Simulation summary

Mn2Bi3, (0001)-oriented film, approx. thickness 9 Å, Ti instead of the outermost Mn by r²SCAN (remark: doubtful) => work function 3.51 eV